DFT results

Crystal, Space group, Case, Method, Result, expt.
Lu2Mg2Si2Te, R-3m, -, r2SCAN+rVV10, V/N 23.6 Å³/atom, -
benitoite-type BaSi4O9, -, -, "derived from the study of a defect (r2SCAN, against HSE06's band edges), and from the study of self-trapping (r2SCAN, with the carrier's self-interaction removed)", energy change on substituting a proton for a hole -0.88 eV, -
NiAu2Ga6, P-3m1, -, DFT (r2SCAN), net spin moment 0.00 μB per atom, -
Hf3ZrO8(001) surface, P1, -, DFT (r2SCAN), E_surf 1.65 J/m², -
Zr5TiMo12O47Se, P1, -, r2SCAN+rVV10, calculated band gap Eg 1.62 eV, -
Hg8Cd7PdO16, P2_1/c, -, hybrid DFT (HSE06), net spin moment 0.00 μB per atom, -
Na2AgTiCl6, P-31c, -, DFT (r2SCAN), theoretical density 2.81 g/cm3; decomposition energy (negative if stable) 36 meV/atom; E_coh per atom 3.47 eV per atom, -
Sc6V21C26, Fm-3m, -, DFT (r2SCAN), G 192 GPa; Young's modulus (Y) 466 GPa, -
TaP (tantalum monophosphide), I4_1md, -, DFT (r2SCAN), G 128 GPa; Young's modulus (Y) 320 GPa, -
Ca6Cu22Cd, Fm-3m, -, DFT (r2SCAN), V/N 15.8 Å³/atom, -
W6TeI10, R32, -, r2SCAN+rVV10, net spin moment 0.00 μB per atom, -
NaAlZrO4, Pnma, -, hybrid DFT (HSE06), formation energy from the elements -3.02 eV per atom, -
Cu10MnPd(PO4)4, P1, -, DFT (r2SCAN), incompressibility 71 GPa, -
SrIrO4, I4_1/a, -, DFT (r2SCAN), calculated minimum direct band gap 0.46 eV, -
NaRhRuO4, Pnma, -, DFT (r2SCAN), "largest atomic magnetic moment 0.90 μB; net magnetization 0.00 T; lowest energy among non-FM spin configurations, referenced to FM -45 meV per magnetic atom", -
Pd9Au2Hg2InSb2, Cmmm, -, DFT (r2SCAN), net spin moment 0.00 μB per atom, -
CaSi2S5, Cmce, -, DFT (r2SCAN), G 15 GPa; Young's modulus (Y) 39 GPa, -
Nb35WN18, Cm, -, DFT (r2SCAN), V/N 13.4 Å³/atom, -
RuIr3O8, Immm, -, DFT (r2SCAN), "largest atomic magnetic moment 0.49 μB; net magnetization 0.05 T; modulus of the electron spin polarization P(EF) 9 %; lowest energy among non-FM spin configurations, referenced to FM 9 meV per magnetic atom", -
CaLa3Al6Th2O18(11-22) surface, P321, -, r2SCAN+U, E_surf 1.27 J/m², -
Ti2NbPt6, Immm, "(010) surface, slab: large", RPBE, H adsorption energy (RPBE) -0.34 eV, -
orthorhombic LISe, -, -, r2SCAN+rVV10, theoretical density 4.48 g/cm3; decomposition energy (negative if stable) -54 meV/atom; E_coh per atom 3.44 eV per atom, density = 4.47 g/cm³ (orthorhombic)
Rb2MgZn2Sn2S8, C2, -, DFT (r2SCAN), formation energy from the elements -0.98 eV per atom, -
Ni7Pd2B8, C2/m, -, DFT (r2SCAN), net spin moment 0.00 μB per atom, -